First-principles data

According to r2SCAN+rVV10 on rescaled r2SCAN geometries, one P atom captured by the Si monovacancy in dinickel silicide (Pnma) (P next to 9 Ni, including the vacancy's formation, P taken from PH3 with release of H2, removed Si referred to the pure element) (remark: not checked against measurements) has a solution energy E_sol excluding zero-point energy of 0.24 eV and a solution energy including r2SCAN zero-point energy of 0.05 eV.
According to optB86b-vdW on r2SCAN geometries, an interstitial platinum atom in ditungsten carbide (P-31m) (remark: not checked against measurements) has an E_sol(Pt) vs. bulk Pt of 4.32 eV.